DFT results

HSE06 hybrid DFT predicts that CaB2S4 (Cccm) (remark: doubtful: it includes the strain energy of another functional's geometry) has a ΔEf of -1.01 eV atom⁻¹.
TASK predicts that In3Al2NSb4 (C2) has a computed band gap of 0.44 eV.
DFT (PBEsol) predicts that FeNi4Rh (Amm2) (-1% (001) biaxial strain) has a computed band gap of 0.00 eV.
r2SCAN meta-GGA predicts that CoGe4 (P3121) has a density of states N(E) averaged over approximately EF ± 0.4 eV of 0.221 states/eV per atom, a shear modulus (VRH average) of 63.98 GPa, a Hill Young's modulus EH of 158.8 GPa, a stiffness matrix element C11 of 183.6 GPa, a stiffness matrix element C12 of 69.04 GPa and a stiffness matrix element C13 of 49.41 GPa.